Calculated properties

We ran r2SCAN+U on MgV3O4 (magnesium vanadium oxide) (Pmmm, orthorhombic) and found that its volume is 9.9 Å³ per atom.